DFT results

When Ru2SiB2 (I4/mmm) is calculated with r2SCAN, the electrons per atom (filled shells, Ru 4d) is 7.3, the band centre from the Fermi level (filled shells, Ru 4d) is -4.21 eV, the electrons per atom (filled shells, Si 3p) is 2.6, the band centre from the Fermi level (filled shells, Si 3p) is -5.49 eV, the electrons per atom (filled shells, B 2p) is 2.3 and the band centre from the Fermi level (filled shells, B 2p) is -5.66 eV.
We ran r²SCAN+rVV10 on Te6O11Br2 (Cmcm) and found that its electrons per atom (filled shells, Te 5s) is 1.5, its band centre from the valence band top (filled shells, Te 5s) is -8.56 eV, its electrons per atom (filled shells, Te 5p) is 1.8, its band centre from the valence band top (filled shells, Te 5p) is -4.74 eV, its electrons per atom (filled shells, Br 4p) is 5.5 and its band centre from the valence band top (filled shells, Br 4p) is -1.04 eV.